Calculated properties

Within r2SCAN+D3(BJ), ordered Bi2Te1.5S1.5 (space group Pmn21) (+0.75% [010]/[100] shear strain) is found to have a lowest zone-center optical phonon frequency (negative if imaginary) of 13.01 1/cm. CsAg2Cl2I (space group P21/m) was studied in r²SCAN, where its mean atomic volume equals 33.3 Å³ per atom. Zn2STe (space group P3m1) (+2.4% biaxial strain in the (11-20) plane, other dimensions held) was studied in Stillinger-Weber (force field) (remark: without LO-TO splitting), where its highest-frequency Γ mode without LO–TO splitting equals 408 1/cm. SrTe2 (space group C2/c) was studied in HSE, where its computed energy band gap equals 0.79 eV. LiCeS2 (space group R-3m) was studied in HSE03, where its net spin moment equals 0.25 μ_B/atom. zinc-blende BeSe (space group F-43m) (+3% biaxial strain in (001), no Poisson relaxation) was studied in PET-OMat-S (machine-learned potential), where its elastic strain energy equals 15.79 meV/atom and its avg. in-plane stress (+ = tension) equals 4.593 GPa. Sc3Cu2Al (space group P4/mmm) (using the Ti3Cu2Al cell parameters) was studied in r2SCAN-L, where its density of electronic states g(E) within roughly 0.2 eV on either side of the Fermi level equals 0.915 states/eV per atom. Within HSE, RbVBr6 (space group C2/m) is found to have a formation enthalpy of -1.04 eV/atom. HfTiRu2 (space group Fm-3m) (+1.2% biaxial strain in the (001) plane) was studied in HSE (remark: doubtful), where its ⟨vF⟩ equals 5.001 10⁵ m/s. Within PBEsol+DMFT, NbMoSSe3 (space group P3m1) is found to have a largest persistent d-electron local moment in the paramagnet of 0.250 μ_B, a largest unscreened (instantaneous) d-shell local moment of 1.764 μ_B and a mass enhancement m*/m of 1.158. Within rev-vdW-DF2, CsCl-type FeSi ((111) biaxial strain, ε = +2%) is found to have a computed energy band gap of 0.00 eV. In the lab, unstrained FeSi (B20, P213) shows a band gap of 0.05 eV (at low temperature, approximate). Cd4Hg2STe5 (space group P3m1) (+2% biaxial strain in the (0001) plane, other dimensions held) was studied in r²SCAN (remark: without LO-TO splitting), where its highest-frequency Γ mode without LO–TO splitting equals 252 1/cm. Within GGA-PBEsol, MgZn4S3Se2 (space group R3m) is found to have a mean atomic volume of 21.1 Å³ per atom. Within HSE, Yb4Sb2O (space group I4/mmm) is found to have a formation enthalpy of -1.67 eV/atom. Hf2NbAs (space group P4/mmm) was studied in r²SCAN, where its density of electronic states g(E) within roughly 0.2 eV on either side of the Fermi level equals 0.511 states/eV per atom and its ⟨vF⟩ equals 4.480 10⁵ m/s. AsTe2 (space group C2/m) (on the lattice of SbTe2) was studied in HISS+SOC, where its computed energy band gap equals 0.45 eV. ScV3O4Br4 (space group Fmm2) was studied in HSE06+D3(BJ), where its computed energy band gap equals 2.44 eV. Sr3Al2SnGe (space group Imm2) was studied in SevenNet-l3i5 (machine-learned potential), where its GH equals 17.10 GPa, its polycrystalline Young's modulus (Hill) equals 43.86 GPa, its ν (Hill average) equals 0.282, its longitudinal sound velocity vl (polycrystalline) equals 3.773 km s⁻¹, its transverse acoustic velocity vT in polycrystalline form equals 2.078 km s⁻¹ and its Debye characteristic temperature from elastic data equals 220.8 K. V2CrS6 (space group P-31m) was studied in rVV10, where its mean atomic volume equals 17.7 Å³ per atom. Within HSE, MnCd3Se4 (space group P-42m) (using the MnHg3Se4 cell parameters) is found to have a net spin moment of 0.00 μ_B/atom. Within PET-OMAD-S (machine-learned potential), Cu3Al2GaS6 (space group C2/m) is found to have an incompressibility of 78 GPa. Rb2Li2ThO4 (space group C2/m) (+2.25% biaxial strain in (010), no Poisson relaxation) was studied in rMS-RPBEl, where its elastic strain energy equals 4.934 meV/atom and its avg. in-plane stress (+ = tension) equals 2.199 GPa. InGa3N2As2 (space group R3m) was studied in PET-MAD-S 1.6 (machine-learned potential), where its formation enthalpy equals -0.03 eV/atom. half-Heusler ErPtBi ((001) biaxial strain, ε = -2%) was studied in GGA-PBEsol, where its mean atomic volume equals 24.0 Å³ per atom.